compound & space group & system & method & remark & min(CBO, VBO) vs. Si (HSE06) [eV] & HSE06 hole barrier Φ$_h$ from Si at the lowest-energy surface [eV] & HSE06 conduction-band discontinuity ΔE$_C$ at the lowest-energy face with respect to silicon [eV] \\
\hline
praseodymium orthochromite (PrCrO$_3$) & Pnma & (100) surface & band alignment (HSE06, as a correction to r2SCAN+rVV10) & 4f levels left out & 0.96 & 0.96 & 2.32 \\
Ti$_4$SrBa$_3$O$_{12}$ & I4mm & (310) surface & band alignment (HSE06, as a correction to r2SCAN+rVV10) & - & 1.03 & 1.03 & 1.16 \\